| compound | system | functional | remark | diameter of the largest gap after removing the most weakly bound molecule [Å] |
|---|---|---|---|---|
| amorphous HfO2 with 6.7 OH per nm² | full inhibitor layer of 1,2-ethanedithiol (bound by ethanedithiol + OH* → C2H5S2* + H2O), 1.19 nm² cell, 3.3 molecules per nm² | r2SCAN+rVV10 | one patch of a glass that a learned potential made; the full layer is unfavourable at 200 °C and 100 Pa | 4.2 |